First-principles data

compound	space group	method	remark	anisotropic Eliashberg T_c [K]	experiment
Ti2GaN	P63/mmc	anisotropic Eliashberg theory in PBEsol	-	0.0	-
ZrTi3N4	Cmmm	anisotropic Eliashberg theory in PBEsol	-	10.5	-
Rh3In2S2	R-3m	anisotropic Eliashberg theory in PBEsol	-	0.7	-
BaCaCd4	P6/mmm	anisotropic Eliashberg theory in PBEsol	-	1.1	-
CaZrAs2	R-3m	anisotropic Eliashberg theory in PBEsol	-	0.0	-
YCuAs2	P4/nmm	anisotropic Eliashberg theory in PBEsol	-	2.7	-
DyIrGe	Pnma	anisotropic Eliashberg theory in PBEsol	-	0.1	-
NdZnGa3	I4mm	anisotropic Eliashberg theory in PBEsol	-	0.0	-
Sc3TaN4	Cmmm	anisotropic Eliashberg theory in PBEsol	-	4.0	-
Zr3Co3In	Cmcm	anisotropic Eliashberg theory in PBEsol	-	1.0	-
MnP-type PdGe	Pnma	anisotropic Eliashberg theory in PBEsol	-	0.0	-
Hf3Os	I-42m	anisotropic Eliashberg theory in PBEsol	-	7.5	-
TiVSnC	P63mc	anisotropic Eliashberg theory in PBEsol	-	1.1	-
Mg2ScO3	Immm	anisotropic Eliashberg theory in PBEsol	-	0.0	-
LaPt3Si	P4mm	anisotropic Eliashberg theory in PBEsol	-	1.2	superconducting temperature = 0.6 K
TiNb5C5	Cm	anisotropic Eliashberg theory in PBEsol	-	0.0	-
face-centered cubic lanthanum	-	anisotropic Eliashberg theory in PBEsol	relaxed again to a volume 9% smaller than its try's	14.1	superconducting temperature = 6 K (fcc, bulk)
LaRhGa4Ge2	P4/mmm	anisotropic Eliashberg theory in PBEsol	-	1.4	-
C14 ScRu2	-	anisotropic Eliashberg theory in PBEsol	-	7.6	superconducting temperature = 1.67 K (C14)